Calculated properties

clean GaN(000-1)-2×2 with Ga adatoms, neutral Ca atom on Ga's site, 1.05 nm² cell by r²SCAN+rVV10 (remark: the polar slab has an unscreened field) → mean length of the Ca atom's bonds to the host (in an adatom's place) 2.31 Å, average bond distance ⟨r⟩ to the surrounding host atoms for Ca in the second atomic plane 2.32 Å, average calcium–host bond distance in the fourth atomic layer 2.23 Å, mean Ca-host bond distance (Ca in the 6th atomic layer) 2.37 Å